Simulation summary

[rev-vdW-DF2] uncoated rutile-phase SnO2(110), ordered monolayer of the sulfonic acid C18H38O3S (R-SO3H → RSO3* + H*, R = octadecyl, H* on a surface anion) (remark: not checked against measurements; sensitive to the slab's thickness; a small difference, which magnifies errors; at one density or more, not every molecule is bonded to the surface): reaction energy per added molecule (on going from 3.11 to 4.66 per nm², negative if favourable) = -2.6 eV
[BEEF-vdW on rev-vdW-DF2 geometries] bare NiAl(110), ordered monolayer of the phosphonic acid C12H27O3P (R-PO(OH)2 → RPO3H* + ½ H2, R = dodecyl) (remark: not checked against measurements; a small difference, which magnifies errors): reaction energy per added molecule (on going from 3.46 to 4.33 per nm², negative if favourable) = -3.0 eV
[r²SCAN+rVV10 on rev-vdW-DF2 geometries] clean Ta(110), ordered monolayer of the phosphonic acid C10H6F17O3P (R-PO(OH)2 → RPO3* + H2, R = 1H,1H,2H,2H-perfluorodecyl) (remark: not checked against measurements; a small difference, which magnifies errors): reaction energy per added molecule (on going from 2.61 to 3.26 per nm², negative if favourable) = -6.7 eV, reaction energy per added molecule (on going from 3.26 to 3.72 per nm², negative if favourable) = -4.3 eV
[BEEF-vdW on rev-vdW-DF2 geometries] bare m-ZrO2(-111) surface, ordered monolayer of the phosphonic acid C6H2F5O3P (R-PO(OH)2 → RPO3H* + H*, R = pentafluorophenyl, H* on a surface anion) (remark: not checked against measurements; a small difference, which magnifies errors; at one density or more, protons moved, so the layer isn't quite the equation's product): reaction energy per added molecule (on going from 2.25 to 3.38 per nm², negative if favourable) = -2.2 eV
[rev-vdW-DF2] pristine GaN(10-10), ordered monolayer of the carboxylic acid C13H26O2 (R-COOH → RCOO* + H*, R = dodecyl, H* on a surface anion) (remark: not checked against measurements; a small difference, which magnifies errors): reaction energy per added molecule (on going from 2.43 to 3.04 per nm², negative if favourable) = -4.5 eV, reaction energy per added molecule (on going from 3.04 to 4.06 per nm², negative if favourable) = -2.9 eV
[rev-vdW-DF2] clean Rh(111), ordered monolayer of the thiol C12H23F3S (R-SH → RS* + ½ H2, R = 12,12,12-trifluorododecyl) (remark: not checked against measurements; a small difference, which magnifies errors): reaction energy per added molecule (on going from 3.22 to 4.02 per nm², negative if favourable) = -3.1 eV, reaction energy per added molecule (on going from 4.02 to 4.60 per nm², negative if favourable) = -2.1 eV
[optB88-vdW on rev-vdW-DF2 geometries] clean Cu(100), ordered monolayer of the sulfonic acid C12H26O3S (R-SO3H → RSO3* + ½ H2, R = dodecyl) (remark: not checked against measurements; a small difference, which magnifies errors): reaction energy per added molecule (on going from 4.51 to 5.26 per nm², negative if favourable) = -2.2 eV
[r²SCAN+rVV10 on rev-vdW-DF2 geometries] clean Au(111), ordered monolayer of the amine C6H7N (R-NH2 → RNH2*, R = phenyl) (remark: not checked against measurements; without the herringbone reconstruction; a small difference, which magnifies errors; at one density or more, no molecule is bonded to the surface; at one density or more, not every molecule is bonded to the surface): reaction energy per added molecule (on going from 3.92 to 4.58 per nm², negative if favourable) = 0.1 eV
[optB88-vdW on rev-vdW-DF2 geometries] clean Pt(111), ordered monolayer of the alcohol C10H5F17O (R-OH → RO* + ½ H2, R = 1H,1H,2H,2H-perfluorodecyl) (remark: not checked against measurements; a small difference, which magnifies errors): reaction energy per added molecule (on going from 2.50 to 3.00 per nm², negative if favourable) = -0.6 eV, reaction energy per added molecule (on going from 3.00 to 3.75 per nm², negative if favourable) = -0.8 eV
[BEEF-vdW on rev-vdW-DF2 geometries] clean Ru(0001), ordered monolayer of the phosphonic acid C18H39O3P (R-PO(OH)2 → RPO3H* + ½ H2, R = octadecyl) (remark: not checked against measurements; a small difference, which magnifies errors): reaction energy per added molecule (on going from 3.17 to 3.97 per nm², negative if favourable) = -3.7 eV, reaction energy per added molecule (on going from 3.97 to 4.54 per nm², negative if favourable) = -1.2 eV
[BEEF-vdW on rev-vdW-DF2 geometries] uncoated rutile-phase TiO2(110), ordered monolayer of the phosphonic acid C18H39O3P (R-PO(OH)2 → RPO3H* + H*, R = octadecyl, H* on a surface anion) (remark: not checked against measurements; sensitive to the slab's thickness; a small difference, which magnifies errors; at one density or more, not every molecule is bonded to the surface; at one density or more, protons moved, so the layer isn't quite the equation's product): reaction energy per added molecule (on going from 3.49 to 5.23 per nm², negative if favourable) = -1.1 eV
[BEEF-vdW on rev-vdW-DF2 geometries] uncoated rutile-phase GeO2(110), ordered monolayer of the carboxylic acid C19H38O2 (R-COOH → RCOO* + H*, R = octadecyl, H* on a surface anion) (remark: not checked against measurements; sensitive to the slab's thickness; a small difference, which magnifies errors): reaction energy per added molecule (on going from 2.80 to 3.74 per nm², negative if favourable) = -3.1 eV, reaction energy per added molecule (on going from 3.74 to 4.20 per nm², negative if favourable) = 1.1 eV